DFT results

LiCrV(PO$_{4}$)$_{2}$(OH)$_{2}$ (space group P1, triclinic) / r2SCAN+U / electron density of states mass 5.9 m_e / effective density of conduction states at 300 K 3.6e+20 per cm³ / distance to the next conduction band of its spin 0.17 eV / distance to the conduction bottom of the other spin 0.84 eV / hole mass 4.2 m_e / hole density of states mass 4.3 m_e
CaZnIn$_{3}$ intermetallic (space group I4mm, tetragonal) / r²SCAN / mean Bader charge (Ca) 1.41 e / mean Bader charge (Zn) -0.43 e / mean Bader charge (In) -0.33 e